{"compound": "Fe₂Ni₅", "space_group": "C2/c", "method": "EAM (force field)", "bulk modulus B_0 [GPa]": 142}
{"compound": "In₃Ga₂As₄Sb", "space_group": "R3m", "system": "(112̄0) face, film thickness 8.5 Å", "method": "DFT-HSE06", "ionisation energy [eV]": 5.2}
{"compound": "Fe₂PtCoNi₅", "space_group": "Cm", "method": "DFT-PBEsol", "net magnetic moment μ [μB/atom]": 1.2}
{"compound": "Zr₂Ti₂Nb₂Ni₉", "space_group": "P1", "method": "DFT-PBEsol", "heat of formation [eV/atom]": -0.3}
{"compound": "CaMo₂O₄", "space_group": "Cmcm", "system": "Oᵢ× center, 42-atom supercell", "method": "DFT-HSE06", "mean density of states in a window of roughly ±0.4 eV centred on E_F [states/eV per atom]": 0.145}
{"compound": "Mo₂GaC", "system": "(101̄0) thin film, approx. thickness 8 Å, Sn instead of the outermost Ga", "method": "HISS", "mean density of states in a window of roughly ±0.2 eV centred on E_F [states/eV per atom]": 0.398}
{"compound": "FeMnAl₂", "space_group": "P4/mmm", "system": "Fe_{Mn}× center, 32-atom supercell", "method": "r2SCAN+rVV10", "remark": "doubtful: it relaxed to a cell whose proportions differ from the given one's by over 8%", "mean density of states in a window of roughly ±0.4 eV centred on E_F [states/eV per atom]": 0.474, "degree of spin polarisation around E_F [%]": -32.64, "net μ_spin per cell [μ_B]": 35, "maximum atom-resolved spin moment [μ_B]": 3.542}
{"compound": "MgZrCo", "space_group": "Cmcm", "system": "(110) face, film thickness 12.4 Å", "method": "rVV10", "remark": "doubtful: it includes the strain energy of another functional's geometry", "surface energy σ [J m-2]": 1.7}
{"compound": "NbPtS4", "space_group": "P-3m1", "system": "Cl substituting for S (next to 3 Nb), 1 in 16", "method": "optB88-vdW", "mean density of states in a window of roughly ±0.4 eV centred on E_F [states/eV per atom]": 0.336}
{"compound": "LaRhSn₂", "space_group": "Cmcm", "system": "(001) face, film thickness 9.2 Å", "method": "DFT (LDA)", "calculated band gap E_g [eV]": 0.0}
{"compound": "BaAgBiS3", "space_group": "P21/m", "system": "neutral Ag vacancy, 24-atom cell", "method": "DFT-HSE06", "calculated largest gap near E_F [eV]": 1.798, "calculated gap between the highest occupied and lowest unoccupied levels [eV]": 0.000}
{"compound": "Ca₃ZrPd₄", "space_group": "P4/mmm", "method": "DFT-HSE06", "calculated band gap E_g [eV]": 0.0}
{"compound": "rubidium copper trichloride", "space_group": "I4/mcm", "system": "(100) face, film thickness 10.5 Å", "method": "DFT-r2SCAN", "remark": "doubtful: the k-mesh, or the interpolation on it, may be too coarse", "mean density of states in a window of roughly ±0.2 eV centred on E_F [states/eV per atom]": 0.097}
{"compound": "MoPt3Pd3", "space_group": "P63/m", "system": "(0001) surface, 4.5 Å film", "method": "vdW-DF-cx", "vacuum work function [eV]": 5.4}
{"compound": "Ba₂VS₄", "space_group": "I4/mmm", "system": "(001) face, film thickness 15.6 Å", "method": "DFT-r2SCAN", "surface energy σ [J m-2]": 0.3}
{"compound": "Ge2Te2S", "space_group": "Cmc21", "system": "(100) surface, 5.8 Å film", "method": "DFT-r2SCAN", "remark": "doubtful: it includes the strain energy of another functional's geometry", "surface energy σ [J m-2]": 0.3}